Simulation summary

methylated amorphous SiO2 (a model of SiOCH), with 2.8 Si-CH3 and 1.4 OH per nm², reaction Ru(tmm)(CO)3 → Ru(tmm)(CO)2* + CO (Ru(tmm)(CO)3 = tricarbonyl(trimethylenemethane)ruthenium) at a full inhibitor layer of pivalic acid (bound by tBuCOOH + OH* → C5H9O2* + H2O; 0.7 per nm²), 1.45 nm² cell / r²SCAN+rVV10 (remark: not checked against measurements; a spectator ligand has slipped on or left its metal; from a constrained structure, not a true saddle; one patch of a glass that a learned potential made; the constraint may raise the top; the slab may have a lower form; the true top may be higher) / transition-state energy (relative to the separated reactants) 1.81 eV / activation barrier (from the adsorbed state) 2.36 eV / shift of the transition-state energy by the inhibitor (inhibited less uninhibited surface, each at its best site) 0.61 eV
amorphous Al2O3 with 7.2 OH per nm², reaction O-H* + MoCp2H2 → O-MoH2(C5H5)* + CpH (MoCp2H2 = bis(cyclopentadienyl)dihydridomolybdenum) at a full inhibitor layer of acetic acid (bound by AcOH + OH* → C2H3O2* + H2O; 5.4 per nm²), 1.11 nm² cell / r²SCAN+rVV10 (remark: not checked against measurements; one patch of a glass that a learned potential made; the reference layer relaxed to a lower form; the slab has a lower form) / transition-state energy (relative to the separated reactants) 3.57 eV / activation barrier (from the adsorbed state) 4.21 eV / shift of the transition-state energy by the inhibitor (inhibited less uninhibited surface, each at its best site) 2.96 eV / reaction energy (from the separated reactants to the adsorbed products) 2.26 eV / reaction energy (from the separated reactants to the separated products) 2.92 eV
bare tungsten(110), reaction MoO2Cl2 → MoO2Cl* + Cl* at a full inhibitor layer of butanethiol (bound by BuSH → C4H9* + S* + ½ H2; 2.7 per nm²), 1.48 nm² surface unit cell / r²SCAN+rVV10 (remark: not checked against measurements; the inhibitors move aside, over an unknown barrier; the top may be a constrained point on the way into the layer) / transition-state energy (relative to the separated reactants) -0.17 eV
bare ruthenium(0001), reaction [C6H5N]H* + Hf(NMe2)4 → [C6H5N]Hf(NMe2)3* + HNMe2 (Hf(NMe2)4 = tetrakis(dimethylamido)hafnium) at a full inhibitor layer of aniline (bound by aniline → C6H6N* + ½ H2; 1.9 per nm²), 1.57 nm² surface unit cell / rev-vdW-DF2//r²SCAN+rVV10 (remark: not checked against measurements) / transition-state energy (relative to the separated reactants) -0.28 eV / activation barrier (from the adsorbed state) 0.60 eV / reaction energy (from the separated reactants to the adsorbed products) -1.30 eV / reaction energy (from the separated reactants to the separated products) -0.74 eV
amorphous Si<sub>3</sub>N<sub>4</sub>, surface groups: 4.3 NH<sub>2</sub>/nm² + 4.3 NH/nm², reaction [C11H19O2]* + Ru(EtCp)2 → EtCp* + [C11H19O2]Ru(EtCp) (Ru(EtCp)2 = bis(ethylcyclopentadienyl)ruthenium) at a full inhibitor layer of 2,2,6,6-tetramethyl-3,5-heptanedione (enol) (bound by Hthd + NH2* → C11H19O2* + NH3; 1.7 per nm²), less one molecule per cell,, 1.16 nm² surface unit cell / rev-vdW-DF2//r²SCAN+rVV10 (remark: not checked against measurements; from a constrained structure, not a true saddle; its edge-sharing tetrahedra may be unusually reactive; one patch of a glass that a learned potential made; the reference layer relaxed to a lower form; the slab has a lower form) / transition-state energy (relative to the separated reactants) 6.31 eV
bare Mo(110), reaction [C6H5O]* + MoO2Cl2 → Cl* + [C6H5O]MoO2Cl* at a full inhibitor layer of phenol (bound by phenol → C6H5O* + ½ H2; 2.6 per nm²), 1.54 nm² cell / r²SCAN+rVV10 (remark: not checked against measurements; the top may be a constrained point on the way into the layer) / transition-state energy (relative to the separated reactants) 0.19 eV
amorphous HfO2 with 6.7 OH per nm², reaction Hf(NMe2)4 → HfC8H24N4(H)* (in which the surface's O-H bond parts, with what it took from the surface in brackets; Hf(NMe2)4 = tetrakis(dimethylamido)hafnium) at a full inhibitor layer of benzenethiol (bound by PhSH + OH* → C6H5S* + H2O; 4.2 per nm²), less one molecule per cell,, 1.19 nm² cell / HSE06-D3(BJ)//r²SCAN+rVV10 (remark: not checked against measurements; an unconfirmed saddle; one patch of a glass that a learned potential made) / transition-state energy (relative to the separated reactants) -0.78 eV / activation barrier (from the adsorbed state) 0.19 eV / shift of the transition-state energy by the inhibitor (inhibited less uninhibited surface, each at its best site) 1.70 eV
bare copper(111), reaction Ru(EtCp)2 → C14H17Ru* + H* (by C-H scission; Ru(EtCp)2 = bis(ethylcyclopentadienyl)ruthenium) at a full inhibitor layer of butanethiol (bound by BuSH → C4H9S* + ½ H2; 6.1 per nm²), less one molecule per cell,, 1.48 nm² surface unit cell / rev-vdW-DF2//r²SCAN+rVV10 (remark: not checked against measurements; an unconfirmed saddle) / transition-state energy (relative to the separated reactants) 1.96 eV / activation barrier (from the adsorbed state) 2.64 eV / shift of the transition-state energy by the inhibitor (inhibited less uninhibited surface, each at its best site) 1.62 eV
amorphous Ta<sub>2</sub>O<sub>5</sub> network, reaction Ta-O + NH3 → Ta-NH2 + H-O of one molecule with one Ta-O bond, attack on Ta bonded to 6 O, cleaving one typical 2.02 Å bond to O that bridges 2 Ta at 167° / rev-vdW-DF2 on r²SCAN+rVV10 geometries (remark: barely checked against measurements; a learned potential made the glass; other bonds change too; probably about 0.2 eV too low, to judge by coupled cluster on molecules; the search is unsure in glasses with a metal; the attacked bond doesn't fully break; a higher saddle may lie on the way) / transition-state energy (relative to the free gas and the empty glass) 1.84 eV
TiN(111) surface with 1 ML of NH at the lattice positions of the next N layer, reaction N-H* + MoO2Cl2 → N-MoO2Cl* + HCl, 0.93 nm² surface unit cell / RPBE//r²SCAN+rVV10 (remark: r2SCAN+rVV10 missed its lab check on barriers) / transition-state energy (relative to the separated reactants) 1.56 eV
hydrogenated amorphous silicon carbonitride (SiCN:H) with 39% H (modelled as Si36N22C28H54), reaction Si-C + NH3 → Si-NH2 + H-C of one molecule with one Si-C bond, mean over 3 typical bonds / rev-vdW-DF2 on r²SCAN+rVV10 geometries (remark: barely checked against measurements; the glass is a bond-switching model; probably about 0.2 eV too low, to judge by coupled cluster on molecules) / transition-state energy (relative to the free gas and the empty glass) 2.91 eV / activation barrier (from the molecule's lowest state beside the bond) 3.09 eV